Computed values

AlLaNi2As2 (P-3m1)
functional: DFT (PBEsol)
V/N: 16.4 Å³/atom

RbBaAs (F-43m)
functional: PET-OMAD-S (machine-learned potential)
formation energy: -0.69 eV/atom

LiHg2BSe4 (I-4), +1.5% biaxial strain in the (001) plane
functional: DFT (r2SCAN)
a: 5.816 angstrom
c-axis length: 11.04 angstrom
density: 6.537 g/cm³
mean nearest-neighbour distance: 2.290 angstrom
shortest Li–neighbor distance in the first coordination shell: 2.501 angstrom
maximum distance from Li to its first-shell neighbors: 2.501 angstrom

ScCuMnGe2 (I-4m2)
functional: DFT (r2SCAN)
computed band gap: 0.00 eV

Rb2ZnSiTe4 (I-42m)
functional: PET-OMAD-S (machine-learned potential)
V/N: 32.4 Å³/atom

Ni2AuCd (P4/mmm), +1% uniaxial strain parallel to [100]
functional: DFT (PBEsol)
remark: without LO-TO splitting
maximum zone-center phonon frequency (no LO-TO splitting): 229 cm⁻¹

TiNbMo6 (Amm2)
functional: PET-OMAD-S (machine-learned potential)
Hill shear modulus: 71.30 GPa
Young's modulus E in the Hill approximation: 193.3 GPa
ν (Hill average): 0.355
speed of sound (longitudinal, polycrystalline): 5.759 km/s
S-wave velocity of the polycrystalline material: 2.728 km/s
ΘD (elastic): 366.3 K

RbSrRhF6 (P312)
functional: r²SCAN+SOC
formation energy: -2.82 eV/atom

Ti2MoCu (P4/mmm)
functional: DFT (PBEsol)
V/N: 14.7 Å³/atom

Ag4CuAu3Sb4 (I-42m)
functional: PET-MAD-S 1.6 (machine-learned potential)
compression modulus: 73 GPa

ZrIrCu (Cmcm)
functional: DFT (r2SCAN)
a: 4.186 angstrom
unit-cell parameter b: 9.191 angstrom
c-axis length: 5.102 angstrom
density: 11.74 g/cm³
mean nearest-neighbour distance: 2.629 angstrom
shortest Zr–neighbor distance in the first coordination shell: 2.720 angstrom

ordered BeBr1.5I0.5 (Cm), at the lattice parameters of Be2Cl3I
functional: r²SCAN+D3(BJ)
remark: without LO-TO splitting
maximum zone-center phonon frequency (no LO-TO splitting): 596 cm⁻¹

LaCoP (I4_1md), -0.8% equibiaxial strain in (001)
functional: DFT (PBEsol)
electronic DOS in a window of about ±0.2 eV centered on the Fermi energy: 0.968 states/eV per atom
strain energy Es: 1.316 meV/atom
average in-plane stress (tensile positive): -1.541 GPa

TiSi2C3 (P3m1)
functional: SCAN
formation energy: -0.27 eV/atom

AuMnO2 (C2/m), at the lattice parameters of AgMnO2
functional: MACE-MPA-0 (machine-learned potential)
lowest q = 0 optical phonon frequency ν_opt (minus sign if imaginary): 110.2 cm⁻¹

Ga2AlPSb2 (P3m1), (10-10)-plane biaxial strain: +2%, cell clamped out of plane
functional: HISS
remark: doubtful
computed band gap: 0.24 eV